Computed values

With r2SCAN meta-GGA, we obtain for Ge1 Hf1 P1 (space group P4/nmm) a density of states within about 0.2 eV of the Fermi level of 0.295 states/eV per atom.